Task: estimate the SevenNet-l3i5 (machine-learned potential) result for ordered ScTiP0.5Sb0.5 (I4mm).
Answer: lowest q = 0 optical phonon frequency ν_opt (minus sign if imaginary) 106.0 1/cm